At the BEEF-vdW level, ZnCdHgO₃ (C2/m) (remark: doubtful: the cell and its end members may not have kept one structure) shows an energy of mixing from Cd2HgO3 and Zn2HgO3 in the R-3m structure of 28.14 meV/atom.